Simulation summary

With DFT (r2SCAN), we obtain for Cu2Cr3SbS8 (space group R-3m) a calculated E_g of 0.0 eV.
With PBEsol+DMFT at 600 K, we obtain for AlCrO3 (space group R3c) (double counting: following, kelvin: 600) a relative DMFT spectral weight of the magnetic ions at the poorer gap edge (taken as 0 for no gap or a gap set by a wide band) of 83 %.
Calculations on YOsP (space group Pnma) with DFT (r2SCAN) yield an atomic volume of 17 Å³ per atom.
With r2SCAN+U, we obtain for NaMn4O8 (space group C2/m) (element: Na) an E_hull after complete Na extraction of 52 meV per atom.